Simulation summary

Task: estimate the BEEF-vdW result for Pt2AgIrCu4Al12 (Cm) (remark: doubtful: it includes the strain energy of another functional's geometry).
Answer: ΔH_mix relative to PtAgCu2Al6 (P3m1) and PtIrCu2Al6 (P3m1) -5.766 meV per atom